DFT results

Cs₃H₄KPd₂ (space group Amm2, #38) by vdW-DF3-opt1 -> conduction-band effective mass 0.38 m₀
AcAgO₆Se (space group P312, #149) by r2SCAN -> DOS near EF (about ±0.2 eV) 0.865 states/eV per atom
AlAsGaN (space group Pmm2, #25) by LDA -> cell volume per atom 15.8 A^3/atom
AtCl₃Si (space group Pmn2₁, #31) by HSE06+D3 -> cell volume per atom 38.2 A^3/atom
Be₂STe₃Zn₂ (space group R3m, #160) by PET-OMat-S (machine-learned potential) -> bulk elastic modulus 53 GPa
AuC₂Cr₄Ge (space group P-6m2, #187) by r2SCAN -> wavenumber of the lowest-lying optical phonon at the Brillouin zone centre (negative if imaginary) 59.15 cm-1
Rh2Al2Si (space group P-3m1) by PBEsol (remark: without LO-TO splitting) -> highest Γ-point phonon frequency 352 cm-1
AlMnRh₂ (space group P4/mmm, #123) by LDA -> ΔHf -0.57 eV/atom
CdGaInO₄ (space group R3m, #160) by PBEsol -> calculated density 6.692 g cm⁻³, mean nearest-neighbor separation 2.040 angstrom, a-axis length 3.383 angstrom, unit cell dimension c 27.11 angstrom, average nearest-neighbor distance at the 4-coordinate Cd site 2.159 angstrom
MgSe₂Zn (space group Pmn2₁, #31) by HSE06 -> calculated density 4.168 g cm⁻³, mean nearest-neighbor separation 2.492 angstrom
KSrSb (space group P63/mmc) by PBEsol -> ΔHf -0.79 eV/atom
Mo₂Se₁₀Sn₃ (space group C2/m, #12) by r2SCAN+rVV10 (remark: doubtful: the cells may differ in a second way, such as a distortion that only some of them made, so their differences needn't come from the stated change) -> DOS near EF (about ±0.4 eV) 0.418 states/eV per atom